Computed values

When the N primary knock-on atom (PKA) in GaN (gallium nitride) (space group No. 186) (wurtzite, PKA bonded to 4 Ga, 192-atom supercell at 0 K, launched toward a bonded neighbor about 3° off that bond axis, 3° from the direction to a bonded neighbor, 71° from the c axis, impact parameter 0.1 Å with the Ga atom 1.9 Å ahead, single trajectory at a PKA energy of 29.7 eV) is calculated with RPBE on r2SCAN geometries (remark: not checked against measurements), the trajectory maximum of E_pot − E_pot(perfect crystal) is 25.00 eV.

We ran PBEsol on r2SCAN geometries on a recoiling B atom in BN (hexagonal BN structure, bonded to 3 N, 192-atom cell at 0 K, at r2SCAN+rVV10's lattice, kicked along [0.37 -1 0.63 0.62], 58° from pointing at a bonded neighbour, on a line that passes 0.6 Å from the N atom 4.1 Å ahead, one trajectory after a recoil of 39.1 eV) (remark: not checked against measurements) and found that its trajectory maximum of E_pot − E_pot(perfect crystal) is 29.58 eV.

When the Al primary knock-on atom (PKA) in AlSb (aluminum antimonide) (space group No. 216) (144-atom simulation box at 0 K, individual trajectory at recoil energy 7.57 eV, 4 bonded Sb neighbours, impulse along [0.34 0.92 -1] at 49° to the direction towards one of them, Al atom 4.2 Å forward along the recoil axis and 1.1 Å off it) is calculated with r2SCAN molecular dynamics, the E_pot(t = 404.6 fs) − E_pot(perfect crystal) is 6.08 eV and the E_pot(t = 609.13 fs) − E_pot(perfect crystal) is 5.69 eV.

We ran PBEsol on r2SCAN geometries on the As primary knock-on atom (PKA) in AlAs (aluminum arsenide) (space group No. 216) (single 32.6 eV recoil event in a 144-atom cell at 0 K, 4-fold Al coordination, launched ~3° from [110] and 33° from the vector to a bonded neighbour, initial line of flight passing 0.2 Å from the As atom 4.0 Å ahead) (remark: not checked against measurements) and found that its trajectory maximum of E_pot − E_pot(perfect crystal) is 21.27 eV.

We ran r2SCAN molecular dynamics on a recoiling Si atom in Si2N2O (sinoite structure, axes c < b < a, bonded to 3 N and 1 O, 200-atom cell at 0 K, kicked along [0.15 0.22 -1], 48° from pointing at a bonded neighbour, on a line that passes 0.8 Å from the N atom 3.1 Å ahead, one trajectory after a recoil of 61.6 eV) and found that its E_pot(t = 37.16 fs) − E_pot(perfect crystal) is 38.29 eV, its E_pot(t = 54.68 fs) − E_pot(perfect crystal) is 46.95 eV, its E_pot(t = 83.12 fs) − E_pot(perfect crystal) is 41.91 eV, its E_pot(t = 123.6 fs) − E_pot(perfect crystal) is 35.35 eV, its E_pot(t = 183.64 fs) − E_pot(perfect crystal) is 33.70 eV and its E_pot(t = 275.7 fs) − E_pot(perfect crystal) is 31.72 eV.

When the O primary knock-on atom (PKA) in HfO₂ (hafnium oxide) (monoclinic baddeleyite, a < b < c, β = 99°, PKA coordinated by 3 Hf, 192-atom supercell at 0 K, recoil direction about 3° from [010] and 40° from the direction to a bonded neighbor, impact parameter 1.2 Å to the O atom 2.5 Å ahead, single trajectory at a PKA energy of 22.6 eV) is calculated with r2SCAN molecular dynamics, the E_pot(t = 314.28 fs) − E_pot(perfect crystal) is 10.95 eV, the E_pot(t = 468.03 fs) − E_pot(perfect crystal) is 9.36 eV and the E_pot(t = 704.27 fs) − E_pot(perfect crystal) is 7.55 eV.

When the Te primary knock-on atom (PKA) in Sb₂Te₃ (antimony telluride) (tetradymite structure, PKA bonded to 6 Sb, 140-atom supercell at 0 K, r2SCAN+rVV10 lattice, recoil about 3° off a bond axis, pointing toward that neighbour, 3° from the nearest bond direction, 132° from the c axis, impact parameter 0.2 Å with the Sb atom 3.2 Å ahead, single trajectory at 9.09 eV recoil energy) is calculated with r2SCAN molecular dynamics, the E_pot(t = 881.56 fs) − E_pot(perfect crystal) is 3.10 eV.

When the W primary knock-on atom (PKA) in WSe₂ (tungsten diselenide) (2H polytype, 6 Se bonds, 150-atom cell, 0 K, lattice relaxed with r2SCAN+rVV10, recoil direction [-1 0.52 0.48 0.11], 36° from a bond, straight path passing 0.9 Å from the W atom 3.2 Å ahead, single trajectory, initial kinetic energy 51.4 eV) is calculated with PBEsol on r2SCAN geometries (remark: not checked against measurements), the trajectory maximum of E_pot − E_pot(perfect crystal) is 36.25 eV.